First-principles data

InGaSSe (R3m), freestanding sheet, 2 layers / HSE06@PBE / calculated smallest direct gap: 1.980 eV
calcite-type scandium borate, N at the O position, 16.7% N / LAK / net spin moment of the cell: 1 μB / largest spin moment on one atom: 0.587 μB
SnSi5Ge6 (Pm), neutral Ge vacancy (site 5 of 6), 24-atom cell / PBE / mean outward shift of the defect site's first shell of neighbours: -0.159 Å / largest shift of a host atom: 0.280 Å
GaAlNP(11-20) surface (P3m1), 5.2 Å film / SevenNet-l3i5 (machine-learned potential) / surface energy: 0.58 J/m²
fully lithiated graphite (LiC6), neutral C vacancy, under -3% of biaxial strain in the (0001) plane, 42-atom cell / PBEsol / density of states within about 0.4 eV of the Fermi level: 0.151 states/eV per atom
In2GaAlO4 (P-3m1), neutral Ga vacancy, 32-atom cell / PBEsol (remark: doubtful: the moment doesn't fit the electron count, so bands are partly filled on this k-mesh) / net spin moment of the cell: 1.503 μB / largest spin moment on one atom: 0.205 μB
Ag3Al4 (I4/mmm), Au at the Ag position (next to 12 Ag), 6.67% Au / r2SCAN / lattice constant a: 2.856 Å / lattice constant c: 28.21 Å / mean distance from the doped site to its 12 nearest neighbours: 2.918 Å / change in volume per atom: 0.078 %
LiCoF4(010) surface (P21/c), 7.2 Å film / WC (remark: not the ground state) / electron affinity: 7.37 eV
In4AlP3As2(11-20) surface (R3m), 8.3 Å film / HSE03 / electron affinity: 3.79 eV
Zr4CN3 (C2/m), (010) surface, 6.5 Å film / PBEsol / surface energy: 3.08 J/m²
GeO2 (P43212) / PBE (remark: doubtful: it includes the strain energy of another functional's geometry) / formation energy: -1.55 eV per atom; vs measured: GeO2 (phase not stated): formation enthalpy -128.6 kcal/mol (298 K)
Hf2S2SeTe (Pm), neutral S vacancy (site 1 of 2), 24-atom cell / rev-vdW-DF2 / mean outward shift of the defect site's first shell of neighbours: 0.366 Å / largest shift of a host atom: 0.374 Å
InAl3P4 (I-42m) / PBE+D3(BJ) / volume: 21.4 Å³ per atom
Ge3Si3N8 (Pm), neutral Si vacancy (site 3 of 3), 28-atom cell, from the pure elements / PBEsol (remark: doubtful: the run may have ended in a false, metastable or unconverged electronic or spin state) / formation energy: 11.71 eV
ScInSi2O7 (C2) / LDA / formation energy: -3.00 eV per atom
In2Ga3AlP6 (Cm) / PBE / lattice constant a: 13.28 Å / lattice constant b: 3.998 Å / lattice constant c: 11.31 Å / β of the conventional cell: 115.3 °